Task: estimate the r²SCAN+rVV10 result for NH3 on fluorinated monoclinic HfO2(001) with F_br at 7.6 nm⁻² (coverage 0.95 per nm², intact) (remark: one of several forms of this termination; the surface is metastable, as it has a lower form).
Answer: shortest bond from adsorbate N to surface Hf 2.33 Å, shortest hydrogen bond (N-H···O, from the adsorbate's H to the acceptor) 2.15 Å and largest change in N-H bond length on adsorption 0.010 Å